| Crystal | Symmetry | System | Method | Remark | Highest stable charge [e] | Lowest stable charge [e] |
|---|---|---|---|---|---|---|
| CuAu-ordered Ga0.5Al0.5As | #115 | Ce atom occupying a Ga lattice site, an ordered alloy | r2SCAN with HSE06 band edges | not checked against measurements | 1 | 0.00 |